First-principles data

bare Mo(110), reaction MeSH → SMe* + H* (by S-H scission; MeSH = methanethiol), 1.12 nm² cell by r2SCAN+rVV10 => dTS(S–H) of the bond cleaved in the reaction 1.42 Å, TS imaginary frequency (lower bound) 101 cm⁻¹